Task: estimate the PBE0@PBE result for GeO8SiZr2 [P3m1, No. 156].
Answer: calculated lowest direct bandgap 6.379 eV